ωB97M-V/SMD//B3LYP-D4 with 12 explicit outer waters gives the loss of H⁺ from [Mn(C2H5O7P2)(H2O)4]⁻ to give [Mn(C2H4O7P2)(H2O)4]²⁻ in aqueous solution (ligand, in any protonation state: 1-hydroxyethane-1,1-diphosphonate) (remark: this method missed its lab check; the method's mean absolute error on like measurements is 1.6 log units) a pKa (25 °C) of 4.2 and a ΔG°_rxn(25 °C) of 24.0 kJ/mol.